DFT results

Crystal	Space group	System	Method	Remark	Electron affinity [eV]
In₂O₈SnTe(010)	Cmmm	10.5 Å thick layer	HISS+SOC	-	5.61
Mo₄S₅Se₂Te	-	antimony at the selenium position (SbSe) (site 2 of 2) in a sheet, on 1 of 8 sublattice sites	HSEsol	doubtful	4.97
AgO₄Ru(010)	P1̄	4.8 Å thick layer	HSE12s	doubtful	5.99
HgO₃Pb(112̄0)	R3̄	11.6 Å thick layer	hybrid DFT (HSE06)	-	6.42
K₂RbSb₃Sn(010)	Cm	4.3 Å thick layer	HISS+SOC	-	2.72
tricalcium dinitride(101̄1)	P3̄m1	17.8 Å thick layer	DFT (PBEsol)	-	1.47
Cd₃SSeTe(100)	Imm2	6.5 Å thick layer	DFT (PBEsol)	-	4.11
ZnGaNO	Pmc21	(010) surface, 11.2 Å film	DFT (LDA)	-	5.01